{"formula": "B5N2P2Sb", "sg": "R3m, rhombohedral", "xc": "PBEsol", "mean atomic volume [A^3/atom]": 10}